Calculated properties

crystal	symmetry	theory	remark	heat of formation [eV per atom]	experiment
GaScN2	P-6m2	PBE	-	-1.0	-
AlGa3In4N8	Pm	PET-OMAD-S (machine-learned potential)	-	-0.4	-
Al3Ga2Sc3N8	P3m1	PBE	-	-1.2	-
Sn6C5	C2/m	vdW-DF-cx	doubtful: it includes the strain energy of another functional's geometry	1.1	-
Zn2Fe2Y5Nd3	F-43m	PBE	-	-0.1	-
TiZr2S6	Immm	WC	doubtful: it includes the strain energy of another functional's geometry	-1.3	-
Ni3Pd	Fm-3m	SevenNet-l3i5 (machine-learned potential)	-	0.1	-
Pb4SSeTe2	Pm	PBEsol	doubtful: it includes the strain energy of another functional's geometry	-0.4	-
SiO2 (silica)	Fd-3m	SevenNet-l3i5 (machine-learned potential)	-	-2.8	formation enthalpy -906 kJ/mol, or -3.13 eV/atom (β cristobalite, 298 K)
SnSi2O6	C2	revPBE+D3	doubtful: it includes the strain energy of another functional's geometry	-2.2	-
Pd6GeSi2	P-6	PBE	-	-0.6	-
SnTiPb2O6	P4/mmm	LAK	doubtful: it includes the strain energy of another functional's geometry	-2.2	-
InBNP	P3m1	PET-OMAD-S+D3(BJ) (machine-learned potential)	-	0.4	-
SrBaHfZrO6	P4/mmm	PBEsol	-	-3.4	-
CuAlSSe	Pmm2	PET-MAD-S 1.6 (machine-learned potential)	-	-0.9	-
CoPdSi2	P4mm	SevenNet-0 (machine-learned potential)	doubtful: it relaxed to a cell whose proportions differ from the given one's by over 8%	-0.5	-
PdPtSbSn	P3m1	PET-OMAD-S (machine-learned potential)	-	-0.5	-
V2CoO5	Cc	PBE+U	-	-2.2	-
Mo4Co3Ni5Sn4	P-43m	SevenNet-0 (machine-learned potential)	-	0.0	-
MoNbTa2C4	C2/m	PBEsol	-	-0.5	-
Sn2Pb3Se2Te3	I4mm	r2SCAN	doubtful: it includes the strain energy of another functional's geometry	-0.5	-
Co6Fe5TiSm	Imm2	PBE	-	-0.1	-
YRbOS	Pmm2	PBE	doubtful: it includes the strain energy of another functional's geometry	-2.0	-
LaAgZn	P-6m2	PBE	-	-0.3	-